Simulation summary

At the r2SCAN + harmonic transition-state theory level, V_N near the SiO2/GaN(1-100) interface (0.5 Å into the GaN from interface 1, total charge +1, reaction: the N vacancy + H2 → 2 H on its cations) (remark: one path at one site in one model; may include a change elsewhere in the stack; only one step of a longer route, starting from an intermediate; only H's modes are counted; no tunnelling; not checked against measurements) shows a KIE (kH/kD) of the forward reaction at 125 °C of 2.5, a KIE (kH/kD) of the forward reaction at 400 °C of 2.1, a deuterium kinetic isotope effect (kH/kD) for the backward reaction at 125 °C of 1.6 and a deuterium kinetic isotope effect (kH/kD) for the backward reaction at 400 °C of 1.5.